DFT-r2SCAN gives MgCdHg2Se4 (P3m1) a lattice constant a of 4.329 Å, a lattice constant c of 14.09 Å, a density of 6.202 g/cm³ and a mean distance to the nearest neighbour of 2.636 Å. DFT-HSE06 predicts that orthorhombic O2 Pb1 (Pnma) (remark: doubtful) has a calculated smallest direct gap of 0.830 eV. HSE06+D3(BJ) gives trigonal Sc$_2$CH$_2$ (P$\bar{3}$m1) (in the unit cell of Sc$_2$CF$_2$) a lowest optical phonon at the zone centre (negative if imaginary) of 204.5 cm⁻¹. DFT-r2SCAN predicts that Sc2RuNi (P4/mmm) (at 20 GPa) (remark: without LO-TO splitting) has a highest zone-center phonon frequency of 372 cm-1. SevenNet-l3i5 (machine-learned potential) predicts that Ba6Bi3IBr2 (C2/m) has a shear modulus (Hill average) of 7.86 GPa, a Young's modulus (Hill average) of 21.07 GPa, a Poisson's ratio (Hill average) of 0.340, a longitudinal speed of sound in a polycrystal of 2.441 km/s, a transverse speed of sound in a polycrystal of 1.202 km/s and an elastic Debye temperature of 113.7 K. DFT-r2SCAN gives tetragonal Cu5 Ge1 In1 (P4/mmm) a density of 8.412 g/cm³, a mean distance to the nearest neighbour of 2.487 Å, a lattice constant a of 3.971 Å, a lattice constant c of 6.324 Å and a mean distance from the Cu site to its first shell of neighbours of 2.706 Å. DFT-PBEsol predicts that tetragonal Ag2 Ba1 Si2 (I4/mmm) (-2% (110) biaxial strain) has a lowest optical phonon at the zone centre (negative if imaginary) of 67.03 cm⁻¹. PET-OMAD-S (machine-learned potential) predicts that trigonal B1 Br1 O3 Pb2 (P321) has a volume of 20 Å³/atom. rVV10 predicts that orthorhombic At3 Lu1 (Cmcm) has a volume of 41 Å³/atom. MACE-MPA-0 (machine-learned potential) predicts that cubic Cu1 Pd2 Zn1 (Fm$\bar{3}$m) (in the unit cell of MgPd$_2$Cu) has a lowest optical phonon at the zone centre (negative if imaginary) of 117.0 cm⁻¹. SG4 gives monoclinic Al1 Ga1 In2 P2 Sb2 (Pm) a formation energy of -0.1 eV/atom. DFT-HSE06 gives trigonal Li1 Te2 Y1 (P3m1) (remark: doubtful: it includes the strain energy of another functional's geometry) a formation energy of -1.5 eV/atom.